Computed values

ZrSSe in P2₁/m, +1.5% biaxial strain parallel to (100), zero out-of-plane strain by PET-OMAD-S+D3(BJ) (machine-learned potential) (remark: without LO-TO splitting) → highest optical phonon frequency at Γ 316 cm-1
CaGeP₂ in I4̄2d by vdW-DF-C09 → calculated E_gap 0.8 eV